Simulation summary

At the HSE06 level, MnH2CPO6 in C2/m shows a calculated least direct gap of 4.54 eV.
At the HSE06 level, C₁₅H₁₁ClLiN₃O₄ in P-1 shows a calculated least direct gap of 3.67 eV and a calculated band gap with spin-orbit coupling of 3.61 eV.